gas-phase elimination of atomic sulfur from WOS⁺ yielding WO⁺ / ωB97M-V//ωB97X-D3(BJ) (remark: not checked against measurements) / dissociation energy (T = 0 K) 4.31 eV
gas-phase dissociation MoCl2(PMe3)⁺ → MoCl2 + PMe3⁺ / ωB97M-V//ωB97X-D3(BJ) (remark: not checked against measurements) / dissociation energy (T = 0 K) 2.67 eV
gas-phase dissociation BMe(OH)2⁺ → BMe(OH) + OH⁺ / ωB97M-V//ωB97X-D3(BJ) (remark: not checked against measurements) / dissociation energy (T = 0 K) 8.82 eV
gas-phase dissociation S(OH)(OEt)⁻ (rearranged) → S(OEt)⁻ + OH / ωB97M-V//ωB97X-D3(BJ) (remark: not checked against measurements) / dissociation energy (T = 0 K) 2.63 eV